{"compound": "HfCl4 adsorbate on dimerized Si0.5Ge0.5(100), 2×1 reconstruction, every dimer atom carrying exactly one H", "system": "coverage 0.82 per nm², intact", "method": "r²SCAN+rVV10", "remark": "one random arrangement of the alloy", "surface deformation energy [eV]": 0.03, "adsorbate strain energy (distortion/interaction analysis) [eV]": 0.12, "interaction energy between the distorted adsorbate and distorted surface [eV]": -0.66, "nonlocal correlation contribution to the adsorption energy (dispersion) [eV]": -0.38, "ΔE_ZPE on adsorption [eV]": 0.01, "highest harmonic wavenumber of the adsorbate [cm-1]": 385}
{"compound": "Al(CH3CH(CH2)CH3)2(EtCp) adsorbed on Al/Ni-terminated NiAl(110)", "method": "r²SCAN+rVV10//rev-vdW-DF2", "remark": "the same calculation in rev-vdW-DF2 missed its lab check on binding energies; some starts fell apart, so it may be short-lived", "harmonic-oscillator adsorption free energy at 10 Pa, 200 °C [eV]": 0.17, "harmonic-oscillator adsorption free energy at 10 Pa, 300 °C [eV]": 0.48, "harmonic-oscillator adsorption free energy at 10 Pa, 400 °C [eV]": 0.79}
{"compound": "zirconium silicide (ZrSi)", "space_group": "Cmcm, #63", "system": "Si on Zr's site paired with one Zr vacancy", "method": "PBEsol", "remark": "the same calculation in r2SCAN missed its lab check on diffusion in compounds; a lower path may exist", "migration energy along a [eV]": 2.71, "activation energy for diffusion along a (formation + migration), stoichiometric crystal at 300 °C [eV]": 7.93, "activation energy for a-axis migration, measured from the lowest-lying metastable configuration on the path [eV]": 2.63, "b-axis migration barrier [eV]": 3.29, "total diffusion barrier along the b axis including defect formation, at stoichiometry and 300 °C [eV]": 8.52, "migration energy along b, referenced to the lowest-energy metastable state on the migration path [eV]": 3.22}
{"compound": "the gas-phase reaction ZnMe(OMe) → ZnMe + OMe", "method": "CCSD(T)//PBE0-D3(BJ)", "remark": "not checked against measurements", "ΔH_diss(298 K) of the bond [kJ/mol]": 378.1}
{"compound": "Ga2O3 in the amorphous state", "system": "one H2 molecule", "method": "transition-state theory on r²SCAN+rVV10", "remark": "not checked against measurements; a learned potential made the glass; for the intact gas, which may also react with the glass; uncertain by an order of magnitude or more; a real film may be far more permeable", "log₁₀[P/(mol m⁻¹ s⁻¹ Pa⁻¹)] for the dilute gas at 25 °C, 5-cell median": -46.1, "log₁₀[P/(mol m⁻¹ s⁻¹ Pa⁻¹)] for the dilute gas at 200 °C, 5-cell median": -34.1, "log₁₀[P/(mol m⁻¹ s⁻¹ Pa⁻¹)] for the dilute gas at 400 °C, 5-cell median": -28.0}
{"compound": "amorphous InGaZnO4 of low density (5.24 g/cm³)", "system": "O vacancy (charge +1; the missing O was bonded to 2 In and 1 Ga; nearest metals In at 2.4 Å, In at 2.5 Å, Ga at 3.1 Å, Ga at 3.1 Å and In at 3.5 Å)", "method": "r2SCAN", "remark": "not checked against measurements; a learned potential made the glass; this form is never the stable one in HSE06", "standard deviation of the complete electron paramagnetic resonance line shape from hyperfine coupling to indium, gallium and hydrogen nuclei [mT]": 80.0, "residual In, Ga and H hyperfine-induced ESR width without the dominant nucleus (SD of the full spectrum about its centre) [mT]": 20.7, "spin participation ratio (as a fraction of a cell of about 170 atoms)": 0.035}
{"compound": "the gas-phase reaction Ta(OtBu)5 + H2O → Ta(OH)(OtBu)4 + tBuOH", "method": "ωB97M(2)//PBE0-D3(BJ)", "remark": "not checked against measurements; the saddle lies below the separated products; the reactants first form a complex; the barrier from the reactants' complex may be much higher", "apparent enthalpy barrier of the single step at 298 K, relative to infinitely separated reactants [kJ/mol]": -22.5}
{"compound": "intermetallic CaAg", "space_group": "Cmcm, #63", "system": "(110) top surface, current along [001], single crystal with fully diffuse surfaces", "method": "r²SCAN + a Boltzmann size-effect model", "remark": "not checked against measurements; its bulk resistivity comes from a calculation that missed its lab check", "295 K resistivity of a square nanowire, 5 nm × 5 nm cross-section [micro-ohm cm]": 21.1, "295 K resistivity of a square nanowire, 10 nm × 10 nm cross-section [micro-ohm cm]": 14.6, "295 K resistivity of a square nanowire, 20 nm × 20 nm cross-section [micro-ohm cm]": 11.1}
{"compound": "gaseous NiHCl", "method": "PBE0-D3(BJ)", "dipole moment of the molecule, μ [D]": 2.24, "highest occupied molecular orbital (HOMO) energy [eV]": -8.61, "calculated ε_LUMO − ε_HOMO [eV]": 4.40, "E_ZPE [kJ/mol]": 16.0, "standard-state entropy at 298 K [J/(mol K)]": 268, "harmonic frequency of the mode with the highest IR intensity [cm-1]": 1945}
{"compound": "Ru37Ta37N26 in the amorphous state", "system": "without spin", "method": "RPBE on rescaled r²SCAN cells", "remark": "not checked against measurements; a learned potential made the glass", "material density [g/cc]": 12.83}
{"compound": "HfSiO4", "space_group": "I4_1/amd, #141", "system": "point defect B(Si), charge 0, spin 1/2, about Cs symmetry, nucleus: B with 4 O at 1.45 to 1.63 Å, part of the defect, 1.63 Å from the atom with the most spin", "method": "DD-PBE0 on HSE06 geometries", "isotropic component of the boron-11 hyperfine interaction [MHz]": -13.4, "axial part b of the boron-11 hyperfine tensor (where A∥ = a + 2b) [MHz]": 2.93, "¹¹B nuclear quadrupole coupling eQV_zz/h [MHz]": 1.79, "integrated spin magnetization in the atom's Voronoi volume [electrons]": -0.014}
{"compound": "intermetallic YPt2In", "space_group": "P6_3/mmc, #194", "system": "r2SCAN structure", "method": "LAK", "specific Sharvin conductance, (0001) plane [×10¹⁵ S/m²]": 0.442, "specific Sharvin conductance, (10-10) plane [×10¹⁵ S/m²]": 0.591, "specific Sharvin conductance, (11-20) plane [×10¹⁵ S/m²]": 0.581, "specific Sharvin conductance, (10-11) plane [×10¹⁵ S/m²]": 0.580}
{"compound": "dissociation of adsorbed AlCl2F into AlClF* and Cl* on Al-terminated Al3Ti(110)", "method": "RPBE//rev-vdW-DF2", "forward activation barrier from the adsorbed reactant [eV]": 0.28, "transition-state energy relative to the gas-phase reactant [eV]": -1.09}
{"compound": "the gas-phase reaction AuMe(SMe2) → AuMe + Me2S", "method": "a collision-limit estimate on r²SCAN-D4//PBE0-D3(BJ)", "remark": "not checked against measurements", "log₁₀ of the upper-bound high-pressure-limit rate coefficient in s⁻¹ at 200 °C": 1.9, "log₁₀ of the upper-bound high-pressure-limit rate coefficient in s⁻¹ at 300 °C": 4.6, "log₁₀ of the upper-bound high-pressure-limit rate coefficient in s⁻¹ at 400 °C": 6.4}
{"compound": "aqueous conversion of [Ba(C6H5O7)(H2O)5]⁻ (distorted dodecahedral, singlet, ligand bound by 1 alcohol OH and 2 carboxyl O, protonated at coordinated alcohol O) to [Ba(C6H5O7)(H2O)7]⁻ (capped square antiprismatic, singlet, ligand bound by 2 carboxyl O, protonated at alcohol O)", "system": "balanced by liquid water; ligand, in any protonation state: citrate", "method": "ωB97M-V/SMD//B3LYP-D4 with no outer waters", "remark": "not checked against measurements", "standard Gibbs free energy change at 25 °C [kJ/mol]": 28.8}
{"compound": "the reaction CHNC* → CH* + CN* on Rh(111)", "method": "RPBE//rev-vdW-DF2", "forward activation barrier from the adsorbed reactant [eV]": 0.58}